formula & case & method & remark & ΔE_vac relative to the adsorbate-free surface [eV] \\
\hline
adsorbate-free wurtzite-type ZnO(10-10) & reacted EtSH (split into C2H5S (on Zn) and H (on O)), coverage = 0.75/nm2 & r2SCAN on r2SCAN+rVV10 geometries & other products may be lower & -0.18 \\
α-cristobalite SiO2(101) with 4.9 Q³ silanols/nm² & adsorbed product of the step O-H* + O-SiCl3* → (O)2SiCl2* + HCl (earlier: SiCl4 binds at O-H and loses Cl as HCl), coverage = 0.61/nm2 & r2SCAN on r2SCAN+rVV10 geometries & the product may have lower forms & 0.01 \\